First-principles data

Formula; Symmetry; Theory; Platinum 5d occupation number per atom; Mean energy of the filled platinum 5d states measured from the valence band edge [eV]; tin 5s occupation number per atom; Mean energy of the filled tin 5s states measured from the valence band edge [eV]; tin 5p occupation number per atom; Mean energy of the filled tin 5p states measured from the valence band edge [eV]
PtSnSe; P2_13; r²SCAN; 8.8; -3.38; 1.5; -7.11; 2.3; -3.25